Calculated properties

[LAK on r2SCAN geometries] boron-doped Si3Ge (P-4m2) containing 7.5×10²⁰ cm⁻³ of substitutional B_Si (2.08% of that sublattice), ordered alloy, periodic array of neutral dopants, site beside 4 Si, at the undoped r2SCAN lattice, site symmetry -42m, no spin-orbit coupling (remark: not checked against measurements; another form is close in energy, and other methods may prefer it): rigid-band Fermi energy measured downward from the valence band edge of the dopant-free host at matched hole density = 0.279 eV, D(EF) for rigid bands of the pure host at matched hole density = 4.5e+21 per eV per cm³
[TASK on r2SCAN geometries] 3C-SiC (space group F-43m) with 1.56% of the Si atoms replaced by Ga (7.6×10²⁰ cm⁻³), periodic array of neutral dopants, at the undoped r2SCAN lattice, no spin-orbit coupling (remark: not checked against measurements): rigid-band Fermi energy measured downward from the valence band edge of the dopant-free host at matched hole density = 0.100 eV, D(EF) for rigid bands of the pure host at matched hole density = 1e+22 per eV per cm³
[LAK on r2SCAN geometries] indium-doped Si3Ge (P-4m2) containing 1.9×10²⁰ cm⁻³ of substitutional In_Ge (1.56% of that sublattice), ordered alloy, periodic array of neutral dopants, at the undoped r2SCAN lattice, no spin-orbit coupling (remark: not checked against measurements; the Fermi level is uncertain): distance of EF below the VB edge = 0.099 eV, energy difference between the conduction band edge and the Fermi level (Ec − EF) = 0.957 eV
[HSE06 on r2SCAN geometries] InAs (F-43m) with Zn on 3.7% of the In sites (6.6×10²⁰ cm⁻³), periodic array of neutral dopants, at the undoped r2SCAN+rVV10 lattice, no spin-orbit coupling (remark: not checked against measurements): rigid-band Fermi energy measured downward from the valence band edge of the dopant-free host at matched hole density = 0.212 eV, D(EF) for rigid bands of the pure host at matched hole density = 4.8e+21 per eV per cm³
[LAK on r2SCAN geometries] boron-doped Si3Ge (P-4m2) containing 3.8×10²⁰ cm⁻³ of substitutional B_Ge (3.12% of that sublattice), ordered alloy, periodic array of neutral dopants, at the undoped r2SCAN lattice, no spin-orbit coupling (remark: not checked against measurements): distance of EF below the VB edge = 0.180 eV, energy difference between the conduction band edge and the Fermi level (Ec − EF) = 1.111 eV
[LAK on r2SCAN geometries] 3C-SiC (space group F-43m) with 1.56% of the Si atoms replaced by Al (7.6×10²⁰ cm⁻³), periodic array of neutral dopants, at the undoped r2SCAN lattice, no spin-orbit coupling (remark: not checked against measurements): rigid-band Fermi energy measured downward from the valence band edge of the dopant-free host at matched hole density = 0.099 eV, D(EF) for rigid bands of the pure host at matched hole density = 1.1e+22 per eV per cm³
[r2SCAN on r2SCAN+rVV10 geometries] P-doped 2H-WS2 (P63/mmc) with 2.08% of S sites substituted (7.7×10²⁰ cm⁻³), bulk layered crystal, periodic array of neutral dopants, at the undoped r2SCAN+rVV10 lattice, no spin-orbit coupling (remark: not checked against measurements): distance of EF below the VB edge = 0.397 eV, energy difference between the conduction band edge and the Fermi level (Ec − EF) = 1.474 eV
[LAK on r2SCAN geometries] aluminum-doped Si3Ge (P-4m2) containing 3.8×10²⁰ cm⁻³ of substitutional Al_Ge (3.12% of that sublattice), ordered alloy, periodic array of neutral dopants, at the undoped r2SCAN lattice, no spin-orbit coupling (remark: not checked against measurements): rigid-band Fermi energy measured downward from the valence band edge of the dopant-free host at matched hole density = 0.182 eV, D(EF) for rigid bands of the pure host at matched hole density = 3.4e+21 per eV per cm³
[HSE06 on r2SCAN geometries] heavily doped GaAs (F-43m) with 3.12% substitution of Ga by Mg ([Mg] = 6.9×10²⁰ cm⁻³), periodic array of neutral dopants, at the undoped r2SCAN lattice, no spin-orbit coupling (remark: not checked against measurements): rigid-band Fermi energy measured downward from the valence band edge of the dopant-free host at matched hole density = 0.228 eV, D(EF) for rigid bands of the pure host at matched hole density = 4.7e+21 per eV per cm³
[DFT (r2SCAN)] 4H-SiC (P63mc) with Ga on 0.781% of the Si sites (3.8×10²⁰ cm⁻³), periodic array of neutral dopants, site beside 4 C (hexagonal), at the undoped r2SCAN lattice, site symmetry 3m, no spin-orbit coupling (remark: not checked against measurements; another form is close in energy, and other methods may prefer it): distance of EF below the VB edge = 0.069 eV, energy difference between the conduction band edge and the Fermi level (Ec − EF) = 2.614 eV
[TASK on r2SCAN geometries] Fd-3m Ge_(1−x)B_x with x = 1.85% (8.1×10²⁰ substitutional B atoms per cm³), periodic array of neutral dopants, at the undoped r2SCAN lattice, no spin-orbit coupling, conduction band edge taken at L (remark: not checked against measurements): distance of EF below the VB edge = 0.394 eV, energy difference between the conduction band edge and the Fermi level (Ec − EF) = 1.135 eV
[LAK on r2SCAN geometries] Si (Fd-3m) with B on 0.781% of the Si sites (3.9×10²⁰ cm⁻³), periodic array of neutral dopants, at the undoped r2SCAN lattice, no spin-orbit coupling (remark: not checked against measurements): rigid-band Fermi energy measured downward from the valence band edge of the dopant-free host at matched hole density = 0.163 eV, D(EF) for rigid bands of the pure host at matched hole density = 3.7e+21 per eV per cm³
[HSE06 on r2SCAN geometries] gallium-doped Si3Ge (P-4m2) containing 7.5×10²⁰ cm⁻³ of substitutional Ga_Ge (6.25% of that sublattice), ordered alloy, periodic array of neutral dopants, at the undoped r2SCAN lattice, no spin-orbit coupling (remark: not checked against measurements): Fermi energy below the valence band edge for jellium doping of the pure host to the same hole density = 0.295 eV
[LAK on r2SCAN geometries] heavily doped GaAs (F-43m) with 3.12% substitution of As by Si ([Si] = 6.9×10²⁰ cm⁻³), periodic array of neutral dopants, at the undoped r2SCAN lattice, no spin-orbit coupling (remark: not checked against measurements): rigid-band Fermi energy measured downward from the valence band edge of the dopant-free host at matched hole density = 0.222 eV, D(EF) for rigid bands of the pure host at matched hole density = 4.9e+21 per eV per cm³
[LAK on r2SCAN geometries] heavily doped InAs (F-43m) with 1.56% substitution of In by Zn ([Zn] = 2.8×10²⁰ cm⁻³), periodic array of neutral dopants, at the undoped r2SCAN+rVV10 lattice, no spin-orbit coupling (remark: not checked against measurements): distance of EF below the VB edge = 0.109 eV, energy difference between the conduction band edge and the Fermi level (Ec − EF) = 0.695 eV
[r2SCAN on r2SCAN+rVV10 geometries] 2H-MoS2 (P63/mmc) with Ta on 2% of the Mo sites (3.7×10²⁰ cm⁻³), bulk layered crystal, periodic array of neutral dopants, at the undoped r2SCAN+rVV10 lattice, no spin-orbit coupling (remark: not checked against measurements): Fermi energy below the valence band edge for jellium doping of the pure host to the same hole density = 0.240 eV
[DFT (r2SCAN)] GaN (P63mc) with Mg on 2.08% of the Ga sites (9.2×10²⁰ cm⁻³), periodic array of neutral dopants, at the undoped r2SCAN lattice, no spin-orbit coupling (remark: not checked against measurements): distance of EF below the VB edge = 0.120 eV, energy difference between the conduction band edge and the Fermi level (Ec − EF) = 2.477 eV
[TASK on r2SCAN geometries] Fd-3m Si_(1−x)In_x with x = 0.463% (2.3×10²⁰ substitutional In atoms per cm³), periodic array of neutral dopants, at the undoped r2SCAN lattice, no spin-orbit coupling (remark: not checked against measurements): Fermi energy below the valence band edge for jellium doping of the pure host to the same hole density = 0.133 eV
[LAK on r2SCAN geometries] heavily boron-doped 3C-SiC (F-43m, doping concentration 1.5×10²¹ cm⁻³, 3.12% Si-site substitution), periodic array of neutral dopants, at the undoped r2SCAN lattice, no spin-orbit coupling (remark: not checked against measurements): distance of EF below the VB edge = 0.161 eV, energy difference between the conduction band edge and the Fermi level (Ec − EF) = 2.275 eV
[TASK on r2SCAN geometries] heavily doped GaAs (F-43m) with 3.7% substitution of Ga by Mg ([Mg] = 8.1×10²⁰ cm⁻³), periodic array of neutral dopants, at the undoped r2SCAN lattice, no spin-orbit coupling (remark: not checked against measurements): distance of EF below the VB edge = 0.243 eV, energy difference between the conduction band edge and the Fermi level (Ec − EF) = 1.783 eV
[HSE06 on r2SCAN geometries] heavily doped GaAs (F-43m) with 3.7% substitution of Ga by Be ([Be] = 8.1×10²⁰ cm⁻³), periodic array of neutral dopants, at the undoped r2SCAN lattice, no spin-orbit coupling (remark: not checked against measurements): rigid-band Fermi energy measured downward from the valence band edge of the dopant-free host at matched hole density = 0.255 eV, D(EF) for rigid bands of the pure host at matched hole density = 5e+21 per eV per cm³
[DFT (r2SCAN)] heavily boron-doped 3C-SiC (F-43m, doping concentration 3.0×10²¹ cm⁻³, 6.25% Si-site substitution), periodic array of neutral dopants, at the undoped r2SCAN lattice, no spin-orbit coupling (remark: not checked against measurements): distance of EF below the VB edge = 0.258 eV, energy difference between the conduction band edge and the Fermi level (Ec − EF) = 1.977 eV
[DFT (r2SCAN)] Si (Fd-3m) with Tl on 1.56% of the Si sites (7.7×10²⁰ cm⁻³), periodic array of neutral dopants, at the undoped r2SCAN lattice, no spin-orbit coupling (remark: not checked against measurements): rigid-band Fermi energy measured downward from the valence band edge of the dopant-free host at matched hole density = 0.257 eV, D(EF) for rigid bands of the pure host at matched hole density = 4.7e+21 per eV per cm³
[HSE06 on r2SCAN+rVV10 geometries] Ta-doped 2H-WS2 (P63/mmc) with 4.17% of W sites substituted (7.7×10²⁰ cm⁻³), bulk layered crystal, periodic array of neutral dopants, at the undoped r2SCAN+rVV10 lattice, no spin-orbit coupling (remark: not checked against measurements): Fermi energy below the valence band edge for jellium doping of the pure host to the same hole density = 0.469 eV
[HSE06 on r2SCAN geometries] heavily doped GaAs (F-43m) with 3.7% substitution of Ga by Zn ([Zn] = 8.1×10²⁰ cm⁻³), periodic array of neutral dopants, at the undoped r2SCAN lattice, no spin-orbit coupling (remark: not checked against measurements): rigid-band Fermi energy measured downward from the valence band edge of the dopant-free host at matched hole density = 0.255 eV, D(EF) for rigid bands of the pure host at matched hole density = 5e+21 per eV per cm³
[TASK on r2SCAN geometries] B-doped Si (Fd-3m, 3.12 at.% substitutional B, 1.5×10²¹ cm⁻³), periodic array of neutral dopants, at the undoped r2SCAN lattice, no spin-orbit coupling (remark: not checked against measurements): rigid-band Fermi energy measured downward from the valence band edge of the dopant-free host at matched hole density = 0.445 eV, D(EF) for rigid bands of the pure host at matched hole density = 5.7e+21 per eV per cm³
[LAK on r2SCAN geometries] heavily doped InAs (F-43m) with 3.7% substitution of In by Mg ([Mg] = 6.6×10²⁰ cm⁻³), periodic array of neutral dopants, at the undoped r2SCAN+rVV10 lattice, no spin-orbit coupling (remark: not checked against measurements): rigid-band Fermi energy measured downward from the valence band edge of the dopant-free host at matched hole density = 0.196 eV, D(EF) for rigid bands of the pure host at matched hole density = 5.2e+21 per eV per cm³
[TASK on r2SCAN geometries] SiGe (F-43m) with In on 3.12% of the Ge sites (7.3×10²⁰ cm⁻³), ordered alloy, periodic array of neutral dopants, at the undoped r2SCAN lattice, no spin-orbit coupling (remark: not checked against measurements): distance of EF below the VB edge = 0.306 eV, energy difference between the conduction band edge and the Fermi level (Ec − EF) = 1.293 eV
[r2SCAN on r2SCAN+rVV10 geometries] Ta-doped 2H-MoTe2 (P63/mmc) with 3.12% of Mo sites substituted (4.1×10²⁰ cm⁻³), bulk layered crystal, periodic array of neutral dopants, at the undoped r2SCAN+rVV10 lattice, no spin-orbit coupling (remark: not checked against measurements): rigid-band Fermi energy measured downward from the valence band edge of the dopant-free host at matched hole density = 0.121 eV, D(EF) for rigid bands of the pure host at matched hole density = 7.3e+21 per eV per cm³
[LAK on r2SCAN+rVV10 geometries] Ta-doped 2H-WS2 (P63/mmc) with 2% of W sites substituted (3.7×10²⁰ cm⁻³), bulk layered crystal, periodic array of neutral dopants, at the undoped r2SCAN+rVV10 lattice, no spin-orbit coupling (remark: not checked against measurements): rigid-band Fermi energy measured downward from the valence band edge of the dopant-free host at matched hole density = 0.277 eV, D(EF) for rigid bands of the pure host at matched hole density = 2.1e+21 per eV per cm³
[LAK on r2SCAN+rVV10 geometries] As-doped 2H-WSe2 (P63/mmc) with 1.56% of Se sites substituted (5.0×10²⁰ cm⁻³), bulk layered crystal, periodic array of neutral dopants, at the undoped r2SCAN+rVV10 lattice, no spin-orbit coupling (remark: not checked against measurements): rigid-band Fermi energy measured downward from the valence band edge of the dopant-free host at matched hole density = 0.264 eV, D(EF) for rigid bands of the pure host at matched hole density = 4.2e+21 per eV per cm³
[TASK on r2SCAN geometries] GaAs (F-43m) with Be on 3.12% of the Ga sites (6.9×10²⁰ cm⁻³), periodic array of neutral dopants, at the undoped r2SCAN lattice, no spin-orbit coupling (remark: not checked against measurements): Fermi energy below the valence band edge for jellium doping of the pure host to the same hole density = 0.235 eV